DFT results

With r²SCAN, we obtain for a single interstitial Mg atom in a-CaMgSi2O6 (charge +2, mean over cells' lowest sites) (remark: a learned potential made the glass) a Bader partial charge of magnesium of 1.77 e and a total spin magnetic moment of 0.0 Bohr magnetons.
With r²SCAN, we obtain for interstitial Mg diffusion in orthorhombic ZrSi2 (Cmcm, No. 63) (axes c < a < b) a net atomic charge of Mg from Bader analysis, lowest-energy state of 1.55 e, a magnetic moment of the magnesium atom in the minimum-energy configuration of 0 Bohr magnetons, a ΔV_rel (ground state) of 22.1 Å³, a minimum Mg-Si distance in the ground state of 2.36 Å and a minimum Mg-Zr distance in the ground state of 2.90 Å.
Calculations on an Mg-atom interstitial in amorphous SiCN:H film material with hydrogen concentration of 21 at.% (charge 0, mean over cells' lowest sites) with r²SCAN (remark: the glass is a bond-switching model; the guest binds to a flaw of the glass in some cells) yield a Bader partial charge of magnesium of 1.70 e and a total spin magnetic moment of 0.0 Bohr magnetons.